First-principles data

Task: estimate the DFT (r2SCAN) result for cubic Mn3Co8Si5 (Pm-3m, No. 221).
Answer: shear modulus 128 GPa and Young's modulus 326 GPa

Q: What does DFT (r2SCAN) give for tetragonal GaIr2O6 (P4_2/mnm, No. 136)?
A: The shear modulus is 111 GPa and the Young's modulus is 293 GPa.

Q: What does DFT (r2SCAN) give for NaCu3Ti2Ta2O12 (Pn-3)?
A: The shear modulus is 109 GPa and the Young's modulus is 283 GPa.

Task: estimate the DFT (r2SCAN) result for Sr5In3 (I4/mcm).
Answer: shear modulus 10 GPa and Young's modulus 26 GPa

Task: estimate the DFT (r2SCAN) result for tetragonal RuIr2Sn7 (I4/mmm, No. 139).
Answer: shear modulus 67 GPa and Young's modulus 171 GPa

Q: What does DFT (r2SCAN) give for orthorhombic LaY2SiO5N (Cmc2_1, No. 36)?
A: The shear modulus is 65 GPa and the Young's modulus is 168 GPa.

Task: estimate the r²SCAN+rVV10 result for La3SbTe2 (P-3m1).
Answer: shear modulus 30 GPa and Young's modulus 78 GPa

Task: estimate the r²SCAN+U result for triclinic SrV4O10 (P-1, No. 2).
Answer: shear modulus 46 GPa and Young's modulus 119 GPa

Q: What does DFT (r2SCAN) give for monoclinic GdMg11Si12O35N (Pm, No. 6)?
A: The shear modulus is 124 GPa and the Young's modulus is 314 GPa.

Q: What does DFT (r2SCAN) give for monoclinic Fe4ZnGa (C2/m, No. 12)?
A: The shear modulus is 72 GPa and the Young's modulus is 187 GPa.

Q: What does DFT (r2SCAN) give for monoclinic Sc6(CN2)3N4 (C2/m, No. 12)?
A: The shear modulus is 65 GPa and the Young's modulus is 170 GPa.

Q: What does r²SCAN+rVV10 give for monoclinic KGe3P3 (C2/m, No. 12)?
A: The shear modulus is 17 GPa and the Young's modulus is 43 GPa.

Q: What does r²SCAN+rVV10 give for monoclinic Cs2MgSnS4 (C2, No. 5)?
A: The shear modulus is 8 GPa and the Young's modulus is 20 GPa.

Task: estimate the DFT (r2SCAN) result for monoclinic Ca36SnN12Te17 (C2, No. 5).
Answer: shear modulus 31 GPa and Young's modulus 78 GPa

Task: estimate the DFT (r2SCAN) result for orthorhombic Ta2MnSi6 (Immm, No. 71).
Answer: shear modulus 153 GPa and Young's modulus 353 GPa

Q: What does DFT (r2SCAN) give for monoclinic MgTa6O16 (Pm, No. 6)?
A: The shear modulus is 88 GPa and the Young's modulus is 236 GPa.